First-principles data

MgMnCoPt (P-43m) by r2SCAN meta-GGA => density of states within about 0.4 eV of the Fermi level 0.729 states/eV per atom, spin polarisation near the Fermi level -36.47 %, highest zone-centre vibration of the computed cell 328.4 cm⁻¹, largest spin moment on one atom 3.613 μB, energy relative to the F-43m order 26.75 meV/atom
CdHgMgS3 (C222_1, no. 20) by r2SCAN meta-GGA => calculated smallest direct gap 1.531 eV
omega-phase titanium, +0.5% uniaxial strain parallel to [0001] by r2SCAN meta-GGA => mean Fermi velocity 2.187 10⁵ m/s, energy relative to the unstrained cell 0.364 meV/atom, uniaxial stress, positive in tension 1.241 GPa
Au2Cd2ScY (P4/mmm, no. 123), -1.5% biaxial strain parallel to (110) by SCAN => calculated band gap 0.00 eV